Simulation summary

[r2SCAN-D4//ωB97X-D3(BJ)] gaseous MnCp(CO)2(OH2), name: aquadicarbonyl(cyclopentadienyl)manganese (remark: not checked against measurements): vertical ionization potential = 6.84 eV, vertical electron detachment energy of the weakly bound anionic fragment complex = 2.19 eV
[r²SCAN] Ru (#194), ordered substitutional alloy with In occupying 1/16 of the Ru sites, neutral Ru15In cell of symmetry P-6m2, in tension along [0001], other stresses relaxed (remark: run without spin, though a magnetic state lies lower at the highest stress): strain energy at 15% tensile strain = 276.3 meV atom⁻¹, strain energy at 17.5% tensile strain = 335.7 meV atom⁻¹
[r2SCAN+rVV10] layered hexagonal (held flat) ZnO with Li on 16.7% of the cation sites and Ga on 16.7% of the cation sites, stress-free, one quasi-random Zn32Li8Ga8O48 cell: average Bader charge of Zn = 1.31 e, average Bader charge of Li = 0.90 e, average Bader charge of Ga = 1.94 e, average Bader charge of O = -1.34 e
[HSE06 on r2SCAN geometries] amorphous Ga-Zn oxide (Ga:Zn = 1:5), Zn atom (bonded to 4 O; 2.72 Å from the defect) at an O vacancy (charge 0; the missing O was bonded to 1 Ga and 3 Zn; nearest metals Ga at 1.5 Å, Zn at 1.6 Å, Zn at 2.7 Å, Zn at 2.8 Å and Zn at 3.1 Å) (remark: such values missed their lab check; a learned potential made the glass): electric quadrupole interaction constant C_Q(⁶⁷Zn) = 37.3 MHz
[HSE06 (partly with r2SCAN force constants) + T-matrix and Boltzmann transport] zinc-blende AlP, nickel interstitial (Niᵢ), neutral, 1e20 defects/cm³ (remark: the same calculation in r2SCAN missed its lab check; rough, as an atom is too loosely held to be harmonic): 200 K lattice thermal conductivity = 91.2 W/(m·K), 400 K lattice thermal conductivity = 49.5 W/(m·K), 600 K lattice thermal conductivity = 33.7 W/(m·K)
[r2SCAN+rVV10] Zn/GaAs(110) (single adatom, bare surface): nearest-neighbour distance to Ga at the preferred adsorption site = 2.45 Å, Δz from the clean surface's topmost atom, at the most stable binding site = 0.76 Å, net Bader charge at the lowest-energy adsorption site = 0.26 e, abs(ms) of the adatom from Hirshfeld partitioning, lowest-energy adsorption site = 0.00 μ_B
[HSE06 on r2SCAN geometries] amorphous Ga-Zn-O with Ga:Zn = 5:1, Ga atom (bonded to 4 O; 1.65 Å from the defect) at an O vacancy (charge +2; the missing O was bonded to 2 Ga and 1 Zn; nearest metals Ga at 1.6 Å, Ga at 2.4 Å, Zn at 2.8 Å, Ga at 3.4 Å and Ga at 3.6 Å) (remark: such values missed their lab check; a learned potential made the glass): C_Q(⁷¹Ga) = -10.6 MHz
[rev-vdW-DF2] 4H-SiC(0001), with one OH on each top Si atom, band of the Si-O stretch of O bonded to Hf and Si (mixed with the Si-O stretch of OH bonded to Si; one mode per cell) at the reacting site after the step O-H* + HfCl4 → O-HfCl3* + HCl, 1.0 nm² cell (remark: an idealized termination; the product may have lower forms): average bond length for the stretching mode = 1.637 Å
[rev-vdW-DF2] adlayer of atomic O on Al/Cu-terminated θ-CuAl₂(101), 1.41 nm² cell (remark: not checked against measurements; the surface itself rearranges; the thin slab's top layer has slid): E_f per adsorbate at 12.8 nm⁻² (average, referenced to O₂(g)) = -4.31 eV
[BEEF-vdW + harmonic transition-state theory on rescaled rev-vdW-DF2 geometries and vibrations] inward diffusion of F at the Mo/Si-terminated tetragonal MoSi2(110) surface, 1.9 F atoms/nm², from its most stable site on the surface to that 2.15 to 4.3 Å deep (remark: not checked against measurements; rough, as the saddle is mainly a motion of other atoms; the saddle leads to a state with a displaced host atom): log₁₀[k(200 °C)/s⁻¹] = -49.8, log₁₀[k(300 °C)/s⁻¹] = -39.0, log₁₀[k(400 °C)/s⁻¹] = -31.5
[LAK on r2SCAN geometries] underdense amorphous InGaZnO₄ of density 5.24 g/cm³, O atom (of those within 4 Å) whose 1s level changes most at an O vacancy (charge 0) (remark: such values missed their lab check; a learned potential made the glass; some sites aren't minima in HSE06; some sites include a lasting rearrangement of the glass): average of abs(C_Q) for oxygen-17 over the 8 sites where it is bound to 1 In, 1 Ga and 1 Zn = 4.21 MHz
[r²SCAN] amorphous In-Zn-O with In:Zn = 5:1, O atom (bonded to 2 In and 2 Zn; 3.33 Å from the defect) at interstitial H (charge +1; as a hydroxyl; nearest metals In at 2.6 Å, In at 2.6 Å, In at 2.6 Å, In at 2.8 Å and Zn at 2.8 Å) (remark: not checked against measurements; a learned potential made the glass; includes a lasting rearrangement of the glass; without the cell's charged background, about 0.2 eV higher per unit of positive charge; with the core hole its sign may differ): initial-state O 1s core-level binding energy shift relative to the O average in the defect-free film = -0.11 eV, defect-induced initial-state shift in the O 1s binding energy of the same atom = -0.05 eV
[HISS] argutite (GeO₂), aluminum incorporated on the germanium sublattice (Al(Ge)), net spin 1 μB at charge 0 and 0 μB at charge -1 (remark: this method missed its lab check): (0/1−) level relative to the valence band maximum = 0.86 eV, (0/1−) level's depth below the conduction band minimum = 4.18 eV
[RPBE-D3(0) on r2SCAN+rVV10 geometries] one H atom on free-standing monolayer h-BN with a six-atom hole (one ring) (remark: barely checked against measurements): atomic binding energy at the strongest binding site (free-atom reference, exothermic positive) = 3.49 eV, E_ads(½ H₂) at the deepest site = -1.21 eV, change in adsorption energy from the pristine sheet to the deepest site, negative if more strongly bound = -3.44 eV
[LAK on r2SCAN geometries] amorphous 5:1:6 indium-gallium-zinc oxide, Zn atom (bonded to 5 O; 3.85 Å from the defect) at interstitial H (charge -1; as a hydroxyl; nearest metals Zn at 2.6 Å, In at 2.7 Å, Ga at 2.8 Å, In at 2.9 Å and In at 2.9 Å) (remark: such values missed their lab check; a learned potential made the glass; it may ionize in a larger cell; metals trap two of the electrons, and in HSE06 such forms are almost never as stable as charge +1): electric quadrupole interaction constant C_Q(⁶⁷Zn) = 22.6 MHz
[DD-RSH-CAM] molybdenite (MoS₂) (#194), rhodium incorporated on the molybdenum sublattice (Rh(Mo)) (remark: less sure for a partly filled d or f shell; a charge may not be stable; a lower state may be missing): (1−/2−) level's depth below the conduction band minimum = 0.00 eV
[RPBE//rev-vdW-DF2] NH₃* → NH₂* + H* on Rh(211) at a MeCp precoverage of 1.7 nm⁻², 1.78 nm² cell (remark: the layer has a lower arrangement that the search missed; the clean surface's cell may differ in width): transition-state destabilization relative to the clean surface, both energies referenced to the gas (positive = less stable) = 0.56 eV
[RPBE on rescaled r2SCAN geometries] OsSi (#221), substrate-free layer, 1.03 nm thick, parallel to the (100) plane, 7 atomic layers, both faces Si-terminated, 300 K, current along [010] (remark: not checked against measurements; functionals differ widely on its moments): conductance per unit width in the ballistic limit = 12.3 G₀/nm, ballistic conductance per unit area = 0.917 ×10¹⁵ S/m², ballistic conductance per unit area normalised by its bulk value = 2.01, conductivity relative to bulk at the same constant relaxation time = 0.780
[HSE] β-Ga₂O₃, lithium incorporated on the gallium sublattice complexed with aluminum incorporated on the gallium sublattice (Li(Ga)–Al(Ga)), charge -1, spin 1/2, on the Ga site with 4 O at a mean 1.84 Å and the Ga site with 6 O at a mean 2.00 Å, about C1 symmetry, nucleus: O with 2 Ga at 1.78 to 1.84 Å and 1 Li at 1.83 Å, 2.94 Å from the atom with the most spin: oxygen-17 hyperfine interaction tensor eigenvalue closest to zero = 0.29 MHz, intermediate-magnitude principal value of the ¹⁷O hyperfine tensor = 0.36 MHz, oxygen-17 hyperfine interaction tensor eigenvalue farthest from zero = -9.54 MHz, core-polarization contribution to the ¹⁷O isotropic hyperfine coupling constant = 2.54 MHz
[r2SCAN+rVV10] Pd cluster with 2 atoms on Al(111), lowest form found, unreacted with the surface (remark: this method missed its lab check): binding energy per atom relative to isolated adatoms (positive = bound) = 0.09 eV, energy to remove one atom from the cluster as an isolated adatom = 0.18 eV, cohesive energy per atom of the adsorbed cluster, including its bonding to the surface, vs. free atoms (positive = bound) = 4.68 eV
[ωB97M-V//r2SCAN+rVV10] bulk SrF₂ crystal (Fm-3m), etch reaction SrF2(s) + Hdmae(g) → SrF(dmae)(g) + HF(g) (dmae = 2-dimethylaminoethoxide) (remark: only r2SCAN+rVV10 has a lab check's verdict): overall energy of reaction per atom etched = 4.92 eV
[RPBE//rev-vdW-DF2] reaction Ni(EtCp)2* → Ni(cyclo[C(CHCH3)CHCHCHCH])(EtCp)* + H* on Ni/Si-terminated NiSi(111) precovered with 2.6 H per nm², 1.54 nm² cell (remark: any barrier to entering the layer is left out): transition-state energy referenced to the vapour-phase reactant = 0.70 eV
[optB88-vdW//rev-vdW-DF2] the reaction MoCl5* + SiH3* → MoCl4* + SiH3Cl* on Si-terminated Mo5Si3(110) (remark: this method puts whole depositions too far uphill; a bond is so stretched that an adsorbate may be little more than its pieces): reaction energy E_rxn, non-interacting separate adsorbates = -0.22 eV
[r2SCAN+rVV10] a 6-atom Al cluster on hydroxylated monoclinic HfO2(-111), with 2.3 terminal OH and 2.3 bridging OH per nm², lowest form found, unreacted with the surface (remark: this method missed its lab check; rests on an intact structure that is metastable against reacting with the surface): binding energy per atom relative to isolated adatoms (positive = bound) = 0.40 eV, energy to remove one atom from the cluster as an isolated adatom = 0.66 eV, E_form per atom (vs. bulk metal) = 0.90 eV, cohesive energy per atom of the adsorbed cluster, including its bonding to the surface, vs. free atoms (positive = bound) = 2.84 eV, energy to split into supported clusters of 4 and 2 atoms = 1.39 eV, energy to split into supported clusters of 3 and 3 atoms = 1.49 eV
[RPBE//rev-vdW-DF2] Al(C₂H₅)I₂* on Al-terminated D0₂₃ (tI16) ZrAl₃(110) (remark: the same calculation in rev-vdW-DF2 missed its lab check; some starts fell apart, so it may be short-lived): adsorption energy E_ads (negative = bound) = -1.11 eV, energy of formation from Al(s), CH₄(g), HI(g) and H₂(g) = -1.43 eV
[r2SCAN+rVV10] clean (100)-oriented MgO surface, C atom (bonded to 3 H and C; one of 4 alike) of intact adsorbed Hf(NEtMe)4, coverage 0.71 per nm²: d(C–H) = 1.09 Å, carbon–carbon bond length = 1.53 Å, height along the surface normal, measured from the adsorbate-free slab's topmost heavy atom = 3.2 Å
[GGA-PBEsol] interfacial diffusion of Ti at the Ru(0001)/TiN(111) coincidence interface with N-terminated TiN, matched at 16:13 surface cells, rotated by 13.9°, TiN strained by 0.3% and 0.3% (remark: the same calculation in r2SCAN missed its lab check; an idealized interface): segregation energy from the Ru lattice interior, most stable bulk site as reference (negative = stable segregation) = -2.32 eV
[LDA on r2SCAN+rVV10 geometries] unsupported (001) nanosheet comprising 6 cationic layers of t-Hf₀.₅Zr₀.₅O₂ (P42/nmc), indexed on a 3.6 × 3.6 × 5.2 Å cell, Hf and Zr in alternate planes, with 1 × (O replaced by 2 F) on each face per 26 Å² cell (remark: not checked against measurements; the film left that phase as it relaxed, and what it became depends on the search; the bare film is only metastable): energy of the exchange reaction between the bare film and HF, evolving H₂O, per O replaced by 2 F (negative if exothermic) = -3.114 eV
[LAK on r2SCAN geometries] amorphous 4:1:1 indium-gallium-zinc oxide, Zn atom (bonded to 4 O; 3.07 Å from the defect) at interstitial H (charge +1; as a hydroxyl; nearest metals Ga at 2.7 Å, Ga at 2.7 Å, In at 2.8 Å, In at 2.8 Å and In at 3.0 Å) (remark: such values missed their lab check; a learned potential made the glass): electric quadrupole interaction constant C_Q(⁶⁷Zn) = 24.5 MHz
[r2SCAN+rVV10] wurtzite-type Al₀.₆₇Sc₀.₃₃N(0001) capacitor with Ti-terminated TiN(111) electrodes at zero bias, 8 cation planes thick, ordered alloy with zigzag chains of the rarer cation, rock-salt TiN strained to fit the film, abrupt single-domain model, with 1/3 N removed and 1/3 O added for each outermost cation at its top interface, polarized away from the top interface, at the interface that the polarization points away from (remark: not checked against measurements; the electrode is strained by up to 5.6%): N_contacts/A for N(film)–Ti(electrode) = 21.7 per nm², shortest N(film)–Ti(electrode) distance = 2.30 Å, average N(film)–Ti(electrode) contact distance = 2.36 Å, N_contacts/A for O(film)–Ti(electrode) = 3.6 per nm², shortest O(film)–Ti(electrode) distance = 2.40 Å, average O(film)–Ti(electrode) contact distance = 2.40 Å
[r2SCAN+rVV10] adsorbate-free α-quartz SiO₂(0001) slab capped by siloxane linkages, reaction GaMe3 → GaMe2* + Me* (dissociative adsorption), 1.44 nm² cell (remark: not checked against measurements; another bond may react more easily; may be largely strain): relative energy of the product (non-interacting reactants taken as zero) = 2.24 eV
[HSE] diamond-cubic Ge (Fd-3m), As on Ge's site next to C on Ge's site, net spin 1 μB at charge 0 and 0 μB at charge -1 (remark: the pair isn't bound at some charges): mass-weighted atomic displacement between the relaxed 0 and -1 charge states = 1.56 amu^½ Å, maximum ionic displacement between the 0 and -1 charge states = 0.19 Å